## BeZn3SeTe3 (space group Cm, monoclinic), (010) slab, 10.3 Å film
r2SCAN+D4 results
calculated minimum direct energy gap: 2.290 eV

## V3AgS6 (space group R-3, rhombohedral), (11-20) slab, 5.5 Å film
DFT-HSE06 results
remark: doubtful
calculated minimum direct energy gap: 0.485 eV